crystal  case  functional  remark  binding energy Eb referenced to an isolated H atom, positive for a bound state, with the defect charge unchanged at +1 [eV]
P on C's site with added H near the interface of SiO2 on the polar faces of 4H-SiC  3.8 Å into the 4H-SiC from interface 1, the Si face, (0001), of 4H-SiC against SiO2  HSE06  one site in one model; not checked against measurements  -0.45